Computed values

crystal & space group & method & result \\
\hline
xenotime-type ErAsO₄ & - & r2SCAN & dNN(As–O) 1.69 angstrom; dNN(Er–O) 2.27 angstrom \\
Mn₃Rh₂Te₈ & C2/m, monoclinic & r²SCAN+rVV10 & dNN(Rh–Te) 2.65 angstrom; dNN(Mn–Te) 2.72 angstrom \\
YRh₂B & P6₂22, hexagonal & r2SCAN & dNN(Rh–B) 2.07 angstrom; dNN(Y–B) 2.94 angstrom \\
Ti₃SnC₂ MAX phase & P6₃/mmc, hexagonal & r2SCAN & dNN(Ti–C) 2.09 angstrom; dNN(Ti–Sn) 2.96 angstrom \\
Sc₂MgPd₄Sn & R3̄m, rhombohedral & r2SCAN & dNN(Mg–Pd) 2.77 angstrom; dNN(Sc–Pd) 2.78 angstrom; dNN(Pd–Sn) 2.83 angstrom \\
BaCoIn₃ & Pm3̄m, cubic & r2SCAN & dNN(Co–In) 2.53 angstrom; dNN(Ba–In) 3.57 angstrom \\
V₅Fe₆Al & Immm, orthorhombic & r2SCAN & dNN(V–Fe) 2.50 angstrom; dNN(Fe–Al) 2.57 angstrom \\
Nb₆RuIn & Pm3̄, cubic & r2SCAN & shortest Nb–Nb distance 2.52 angstrom; dNN(Nb–Ru) 2.90 angstrom; dNN(Nb–In) 2.94 angstrom \\
Eu₂AmTaO₆ & P2₁/c, monoclinic & r2SCAN & dNN(Ta–O) 2.00 angstrom; dNN(Am–O) 2.35 angstrom; dNN(Eu–O) 2.42 angstrom \\
Sr₃Hg₂P₄ & C2/m, monoclinic & r²SCAN+rVV10 & shortest P–P distance 2.23 angstrom; dNN(Hg–P) 2.61 angstrom; dNN(Sr–P) 3.09 angstrom \\
C₁₁H₁₆N₆O₆ & P1̄, triclinic & r²SCAN+rVV10 & dNN(H–O) 0.97 angstrom; dNN(H–N) 1.01 angstrom; dNN(C–H) 1.08 angstrom; dNN(C–O) 1.23 angstrom; dNN(C–N) 1.32 angstrom; shortest C–C distance 1.39 angstrom \\
Y₂CuSi & P2₁/m, monoclinic & r2SCAN & dNN(Cu–Si) 2.49 angstrom; dNN(Y–Cu) 2.93 angstrom \\
NiTcI₆ & P3̄1m, trigonal & r²SCAN+U+rVV10 & dNN(Tc–I) 2.73 angstrom; dNN(Ni–I) 2.75 angstrom \\
Cs₄NaAu₃ & Pmm2, orthorhombic & r2SCAN & dNN(Na–Au) 2.97 angstrom; shortest Au–Au distance 2.99 angstrom; dNN(Cs–Au) 3.55 angstrom \\
Li2Sb(CO3)(PO4) & P21/m & r2SCAN & dNN(C–O) 1.24 angstrom; dNN(P–O) 1.51 angstrom; dNN(Li–O) 1.98 angstrom; dNN(Sb–O) 2.11 angstrom \\
Sc₃Os₂Al & P4/mmm, tetragonal & r2SCAN & dNN(Sc–Os) 2.72 angstrom; dNN(Sc–Al) 2.94 angstrom \\
C₉H₈N₂ & Pc, monoclinic & r²SCAN+rVV10 & dNN(H–N) 1.05 angstrom; dNN(C–H) 1.08 angstrom; dNN(C–N) 1.32 angstrom; shortest C–C distance 1.38 angstrom \\
YPdPt4Al2 & I4/mmm & r2SCAN & dNN(Pt–Al) 2.57 angstrom; dNN(Y–Pd) 2.89 angstrom \\
V2Au3 & P4/nmm & r2SCAN & dNN(V–Au) 2.72 angstrom \\
Ag5Ga & C2/m & r2SCAN & dNN(Ag–Ga) 2.82 angstrom \\
Ba₈ZnGe₂ & C2/m, monoclinic & r2SCAN & dNN(Ba–Ge) 3.29 angstrom; dNN(Ba–Zn) 3.46 angstrom \\
BaPtGa₄ & Cmcm, orthorhombic & r2SCAN & dNN(Pt–Ga) 2.47 angstrom; shortest Ga–Ga distance 2.67 angstrom; dNN(Ba–Ga) 3.18 angstrom \\
Ti4W2C3As3 & C2/c & r2SCAN & dNN(W–C) 2.09 angstrom; dNN(Ti–C) 2.15 angstrom; dNN(Ti–As) 2.57 angstrom \\
Ni₄CuGe & C2/m, monoclinic & r2SCAN & dNN(Ni–Cu) 2.48 angstrom; dNN(Ni–Ge) 2.48 angstrom \\
TlMnScF₆ & P312, trigonal & r²SCAN+U & dNN(Sc–F) 2.03 angstrom; dNN(Mn–F) 2.13 angstrom; dNN(Tl–F) 2.81 angstrom \\
NiCu₉Au₂ & P1̄, triclinic & r2SCAN & shortest Cu–Cu distance 2.46 angstrom; dNN(Ni–Cu) 2.53 angstrom; dNN(Cu–Au) 2.56 angstrom \\
CaPtGeSi & Cmcm, orthorhombic & r2SCAN & dNN(Pt–Si) 2.41 angstrom; dNN(Pt–Ge) 2.48 angstrom; dNN(Ca–Ge) 3.19 angstrom \\
La₂TiIr₃P₄ & P4̄m2, tetragonal & r2SCAN & dNN(Ir–P) 2.36 angstrom; dNN(Ti–P) 2.51 angstrom; dNN(La–P) 3.12 angstrom \\
NbPd₁₄Zn & P4/mmm, tetragonal & r2SCAN & dNN(Nb–Pd) 2.72 angstrom; shortest Pd–Pd distance 2.72 angstrom; dNN(Pd–Zn) 2.73 angstrom \\
BaPd₅As₃ & Cmcm, orthorhombic & r2SCAN & dNN(Pd–As) 2.42 angstrom; dNN(Ba–As) 3.42 angstrom \\
BaSrZn & P4/mmm & r2SCAN & dNN(Sr–Zn) 3.41 angstrom; dNN(Ba–Zn) 3.46 angstrom \\
C14H13BrClN3O3 & P-1 & r²SCAN+rVV10 & dNN(C–Cl) 1.74 angstrom; dNN(C–Br) 1.89 angstrom \\